With r2SCAN ΔSCF on r2SCAN+rVV10 geometries, we obtain for a surface W atom (bonded to 10 W, and to Si and I of the adsorbate; 0.1 Å above the adsorbate-free surface's top heavy atom; one of 2 alike) beside reacted SiH2I2 (split into SiH2 (on W) and 2 × I (on W)) on bare W(110) slab (surface concentration Γ = 0.88 nm⁻²) (remark: its lab check passed, but had no case like this; other products may be lower) a BE(W 4f7/2) relative to the Fermi edge with single-line experimental calibration of 31.26 eV, a ΔE_B(W 4f7/2) relative to the substrate line of -0.13 eV, an initial-state term of ΔE_B(W 4f7/2) relative to the substrate line of -0.03 eV and a ΔBE_final(W 4f7/2) vs. substrate peak of -0.10 eV.